First-principles data

crystal  case  theory  remark  result
low-density a-InGaZnO4 (5.24 g/cm³) with interstitial O  at a site where it rests at charge 0 as a peroxide ion, with O bonded to Ga at 1.99 Å, In at 2.21 Å, and O bonded to Zn at 2.07 Å, In at 2.25 Å, Zn at 2.29 Å, Fermi level at the conduction band minimum, against ½O2  DFT (r2SCAN)  a learned potential made the glass; not checked against measurements, and a related check on crystals missed; one site in one model  charged-state formation energy (q = 0) 0.63 eV
interstitial F in amorphous In-Ga-Zn oxide (In:Ga:Zn = 2:1:1)  at a site where it rests at charge -1 as a fluoride ion, with F bonded to Zn at 2.02 Å, In at 2.13 Å, Fermi level at the conduction band minimum, against ½F2  DFT (r2SCAN)  a learned potential made the glass; not checked against measurements; one site in one model; includes a lasting rearrangement of the glass  charged-state formation energy (q = -1) -2.81 eV